Computed values

Task: estimate the HSE06+D3(BJ) result for P_Se (site 1 of 3) in S7Se3Sn4Ti (P3m1) (11.1% P).
Answer: calculated widest gap near the Fermi level 0.777 eV and calculated gap between filled and empty levels 0.000 eV

Q: What does DFT (LDA) give for TiW4(1 1 0) surface (I4/m) (10.0 Å film)?
A: The work function is 3.91 eV.

Task: estimate the r2SCAN+D3(BJ)-ATM+SOC result for ordered In0.8Al0.2As (I-4).
Answer: calculated widest gap near the Fermi level 0.466 eV and calculated gap between filled and empty levels 0.466 eV

Q: What does DFT-HSE06 give for Se3Te3TiZr2 (Cm) (remark: doubtful: it includes the strain energy of another functional's geometry)?
A: The energy of formation is -1.22 eV per atom.

Q: What does DFT-HSE06 give for a (0001)-cut slab of Ga2Mn2Si (about 10 Å thick (on the ordered crystal's own axes), with Pb for the outermost Ga)?
A: The density of states within about 0.2 eV of the Fermi level is 0.330 states/eV per atom, the spin polarisation near the Fermi level is -32.51 % and the largest spin moment on one atom is 3.637 μB.

Task: estimate the DFT (LDA) result for N6Y5Zr (C2/m).
Answer: density of states within about 0.4 eV of the Fermi level 0.129 states/eV per atom

Task: estimate the WC result for ordered Ge0.4Si0.6(0 0 1) surface (C2/c) (12.4 Å film, hydrogen-capped).
Answer: electron affinity 3.55 eV

Q: What does DFT-HSE06 give for Ta_Rh in NbRh (P4/mmm) (1 in 16) (remark: doubtful)?
A: The substitution energy is 1.26 eV.

Task: estimate the SevenNet-l3i5 (machine-learned potential) result for CoNiPt2 (P4/mmm).
Answer: energy of formation -0.09 eV per atom

Q: What does MS-PBEl give for Ga2Ir2La (P4/nmm) (remark: doubtful: it includes the strain energy of another functional's geometry)?
A: The energy of formation is -0.73 eV per atom.

Task: estimate the TASK result for Ac4Ag4O4S3Se (I4mm).
Answer: calculated band gap 2.22 eV

Q: What does DFT-PBEsol give for the (11-20) surface of RbGaSbH (P3m1) (6.5 Å film)?
A: The surface energy is 0.41 J/m².